the transition state of the gas-phase protolysis SiCl(CH3)3 + CH3C(O)OH → Si(CH3)3(OC(CH3)(O)) + HCl, singlet path by ωB97X-D3(BJ) → d(Si–Cl) of the breaking bond 2.40 Å, Mayer bond order of the breaking Si–Cl bond 0.64, d(H–O) of the breaking bond 1.02 Å, Mayer bond order of the breaking H–O bond 0.79, length of the developing silicon–oxygen bond 2.02 Å, BO_Mayer(Si–O) of the forming bond 0.50
quartz (SiO2) in P3221, C–H complex (C_Si–H_i), net spin 1 μB at charge 0 and 0 μB at charge -1, in a metastable form at charge 0 by r2SCAN + one-dimensional multiphonon theory with HSE06 coupling (remark: one charge is never the lowest (negative U); other routes probably dominate; such values missed their lab check badly, and real capture can be far faster) → σ_p(T = 300 K) for direct multiphonon capture of a hole at a defect of charge -1 1.6e-17 cm²
In2O3 (amorphous), O atom (bonded to 4 In; 2.87 Å from the defect) at an O vacancy (charge +2; the missing O was bonded to 4 In; nearest metals In at 2.2 Å, In at 2.6 Å, In at 2.7 Å, In at 2.8 Å and In at 3.6 Å) by DFT-r2SCAN (remark: not checked against measurements; a learned potential made the glass; includes a lasting rearrangement of the glass; without the cell's charged background, about 0.2 eV higher per unit of positive charge; with the core hole its sign may differ) → initial-state contribution to the O 1s binding energy shift from the average over O atoms in the defect-free film 0.17 eV, initial-state contribution to the O 1s binding energy shift, referenced to the same atom with no defect present 0.12 eV
polar Pca2₁ orthorhombic HfO2, (101) film at +3% biaxial strain by r2SCAN+rVV10 → mean polar displacement of the anions from their fluorite sites 0.248 Å
hydroxylated (001) surface of anatase TiO2 with 4.7 terminal OH groups per nm², Ti atom (in C11H19O2Ti; bonded to 2 O and 5 C, and to O of the surface) of the adsorbed product of the step O-Ti(C5Me5)(OMe)2* + H2O → O-Ti(C5Me5)(OH)(OMe)* + MeOH (earlier: Ti(C5Me5)(OMe)3 binds at O-H and loses OMe as MeOH), coverage 0.78 per nm² by r2SCAN ΔSCF on r2SCAN+rVV10 geometries (remark: not checked against measurements; the real surface's full reconstruction is left out; the product may have lower forms; less sure for a transition metal in a compound) → core-level Ti 2p3/2 binding-energy shift (relative to Ti bonded to 3 O and 5 C in gaseous Ti(C5Me5)(OMe)3) 0.96 eV, initial-state part of the Ti 2p3/2 shift (relative to Ti bonded to 3 O and 5 C in gaseous Ti(C5Me5)(OMe)3) 1.97 eV, final-state (screening) part of the Ti 2p3/2 shift (relative to Ti bonded to 3 O and 5 C in gaseous Ti(C5Me5)(OMe)3) -1.01 eV
monoclinic ZrO2 in P21/c, F on O's site next to Nb on Zr's site, charge +1, spin 1/2, on the O site with 3 Zr at a mean 2.09 Å, about C1 symmetry, nucleus: O with 1 Nb at 2.08 Å and 3 Zr at 2.19 to 2.29 Å, 2.08 Å from the atom with the most spin by DD-PBE0 on HSE06 geometries → ¹⁷O isotropic hyperfine coupling constant 2.14 MHz, uniaxial hyperfine constant b of the oxygen-17 nucleus (A∥ = a + 2b) -4.08 MHz, quadrupolar coupling constant χ of oxygen-17 -1.67 MHz, site spin magnetisation (Voronoi-cell integration) 0.031 electrons
wurtzite CaO with 4 Zn on Ca sites in a 16-formula-unit supercell, one quasi-random cell, stress-free by HSE06 on r2SCAN+rVV10 geometries (remark: not checked against measurements; the wurtzite cell's phonons weren't tested) → E − E_RS 63.4 meV per formula unit
Cl/Mo3Si(110) (adatom, Si-terminated surface, preadsorbed CO at 3.0 nm⁻²), 1.35 nm² cell by rev-vdW-DF2 → net charge of the adsorbed species by Bader analysis -0.68 e, adsorption-induced work function change 0.07 eV, harmonic ν_max of the adsorbate 255 cm^-1